Crystal, Space group, Functional, Average volume per atom [Å^3/atom]
Ho2FeC4, Ibam, DFT (r2SCAN), 12.6